{"compound": "BiAlTeO6", "space_group": "P312", "method": "DFT-r2SCAN", "Raman shift Δν̃ of the most intense peak [cm^-1]": 720, "% of total integrated Raman intensity in the dominant peak": 50, "absolute Raman efficiency of the dominant peak [×10⁻⁹ per cm per sr]": 330, "summed Raman efficiency ΣS_i (all peaks) [×10⁻⁹ per cm per sr]": 650, "mean ε_∞": 4.43}
{"compound": "InGeSe", "space_group": "R-3m", "system": "300 K", "method": "r²SCAN+rVV10", "ω at 50% κ_ph accumulation (100 nm grains) [cm^-1]": 58, "ω at 90% κ_ph accumulation (100 nm grains) [cm^-1]": 115}